Computed values

BEEF-vdW run on Fe-Co compound Fe₃Co₂ (space group P3̄m1, trigonal), biaxial ε∥ = -1.5%, (0001) plane finished: magnetization M = 2.26 μB/atom
PBEsol run on Ni2VPO7 (space group Cm), spins up-up-down finished: magnetization M = 0.12 μB/atom
B1WC run on CsNiRhCl6 (space group P-31m), +4.5% shear strain between [11-20] and [1-100] finished: magnetization M = 0.22 μB/atom
N12 run on copper chromium telluride CuCrTe₂ (space group Cm, monoclinic) (remark: not the ground state) finished: magnetization M = 0.00 μB/atom
PBEsol run on barium strontium cobalt oxide BaSrCo₄O₈ (space group P3̄, trigonal), +3% axial strain along [0001] at fixed cross-section finished: magnetization M = 0.00 μB/atom
r2SCAN+rVV10 run on vanadium sulfide VS₂ (space group P3̄m1, trigonal), lattice parameters set to SeS₂ values finished: magnetization M = 0.34 μB/atom
mTASK run on GdOH (space group R3̄m, rhombohedral), biaxial ε∥ = +3%, (0001) plane finished: magnetization M = 2.33 μB/atom
PBEsol run on Zr-V-Fe-Co compound ZrVFe₃Co (space group R3m, rhombohedral) (remark: doubtful) finished: magnetization M = 0.00 μB/atom
PBEsol run on Cd-Y-Fe compound Cd₃Y₄Fe₂ (space group P2/m, monoclinic), spins antiparallel between neighbouring (010) planes finished: magnetization M = 0.00 μB/atom
MS1 run on Pu-Sn compound PuSn₂ (space group Cmmm, orthorhombic) finished: magnetization M = 0.00 μB/atom
HSE06 run on LaMnGe (space group P4/nmm), +2% uniaxial strain along [001], other dimensions held finished: magnetization M = 1.27 μB/atom
r2SCAN+D3(BJ)-ATM run on magnesium ruthenium oxide Mg₂Ru₃O₈ (space group C2/m, monoclinic) finished: magnetization M = 0.31 μB/atom
HSE06 run on hafnium tantalum vanadium oxide HfTaV₂O₆ (space group R3, rhombohedral), pressurized to 10 GPa finished: magnetization M = 0.10 μB/atom
HSE06 run on Mn-Fe-Pt compound Mn₅Fe₂Pt₇ (space group P4/mmm, tetragonal) (remark: not the ground state) finished: magnetization M = 2.24 μB/atom
rev-vdW-DF2 run on MnSn2O2Cl2 (space group C2/m), spins 120° spiral finished: magnetization M = 0.00 μB/atom
HSE06 run on tantalum tungsten vanadium selenide Ta₂WVSe₈ (space group P3m1, trigonal) (remark: doubtful) finished: magnetization M = 0.09 μB/atom
OFR2 run on Ir3Co (space group Imm2), spins parallel finished: magnetization M = 0.67 μB/atom
PBEsol run on Ti-Cu compound Ti₃Cu₄ (space group I4/mmm, tetragonal), under uniaxial strain of -1.5% in the [110] direction finished: magnetization M = 0.05 μB/atom
PBEsol+SOC run on CoNi2Cu2Al5 (space group P4mm) finished: magnetization M = 0.05 μB/atom
MS2 run on Mn-Pt-Sn compound MnPt₂Sn (space group Fm3̄m, cubic) finished: magnetization M = 1.07 μB/atom
HSE06 run on MoVTe4 (space group P-3m1), +2% biaxial strain in the (0001) plane finished: magnetization M = 0.17 μB/atom
r2SCAN run on Cr-Ni-Al compound CrNi₂Al₃ (space group P4/mmm, tetragonal), biaxial ε∥ = -1%, (001) plane (remark: not the ground state) finished: magnetization M = 0.00 μB/atom
PBEsol run on MnAu2Ag6 (space group P-1), -2% uniaxial strain along [100] finished: magnetization M = 0.47 μB/atom
LDA run on FeIr3Ni2 (space group Cmmm) finished: magnetization M = 0.46 μB/atom